Calculated properties

Q: What does PBEsol give for MgPt$_{3}$Ag$_{2}$ [P$\bar{3}$m1, no. 164]?
A: The theoretical band gap is 0.0 eV.

Q: What does LDA+U give for ilmenite-type ZnTiO$_{3}$ [R$\bar{3}$, no. 148]?
A: The theoretical band gap is 3.3 eV.
Experimentally, it has a band gap of 3.1 eV.

Q: What does HSE06+D3(BJ) give for Ti2Sn3S7Se3 [P3m1] (-1.5% uniaxial strain along [11-20])?
A: The theoretical band gap is 0.6 eV.

Task: estimate the r²SCAN result for PtCu [P4/nmm].
Answer: theoretical band gap 0.0 eV